[PET-OMAD-S (machine-learned potential)] PdB [No. 164]: K_0 = 179 GPa
[DFT (PBEsol)] Sc2MgCAs [No. 123]: K_0 = 102 GPa
[rev-vdW-DF2] SnOsNbLi [No. 216]: K_0 = 164 GPa
[PET-MAD-S 1.6+D3(BJ) (machine-learned potential)] LaFClI [R3m]: K_0 = 27 GPa
[DFT (PBEsol)] Mg2BeHgS4 [R3m]: K_0 = 63 GPa
[PET-MAD-S 1.6 (machine-learned potential)] Cs2AcLaSe2S2 [P2/m]: K_0 = 34 GPa
[DFT (PBEsol)] K5PS [No. 123]: K_0 = 18 GPa
[DFT (PBEsol)] Ga2AlZr6N3 [No. 12]: K_0 = 150 GPa
[Stillinger-Weber (force field)] Zn3S2Te [No. 119]: K_0 = 90 GPa
[MACE-MPA-0 (machine-learned potential)] Pb6STe5 [No. 12]: K_0 = 39 GPa
[HISS] PbNiRhCd [No. 216]: K_0 = 144 GPa
[PET-OMat-S (machine-learned potential)] ZnFeMn2 [No. 123] (remark: doubtful: it relaxed to a cell whose proportions differ from the given one's by over 8%): K_0 = 86 GPa
[hybrid DFT (HSE06)] ZnSc2In [Pmmm]: K_0 = 76 GPa
[DFT (PBEsol)] CdPbBaO2Br2 [No. 8]: K_0 = 35 GPa
[DFT (PBEsol)] Al9Nb2Ti [No. 69]: K_0 = 126 GPa
[DFT (PBEsol)] ordered AgAl0.5In0.5Se0.5S1.5 [No. 1]: K_0 = 65 GPa
[DFT (PBEsol)] CaPdCuGe2 [I-4m2]: K_0 = 94 GPa
[PET-OMat-S+D3(BJ) (machine-learned potential)] NaCaP [F-43m]: K_0 = 41 GPa
[vdW-DF-cx] BiK3F6 [No. 146]: K_0 = 34 GPa
[DFT (PBEsol)] Co3GeAl2 [P4/mmm]: K_0 = 191 GPa
[PET-OMat-S (machine-learned potential)] CuSr2Ba2 [No. 123]: K_0 = 13 GPa
[PET-OMat-S (machine-learned potential)] ZnCoRe2 [No. 99]: K_0 = 213 GPa
[PET-MAD-S 1.6 (machine-learned potential)] Y3MgN [No. 221]: K_0 = 74 GPa
[HSE06+D3(BJ)] ordered In0.25Al0.75Se [No. 186]: K_0 = 36 GPa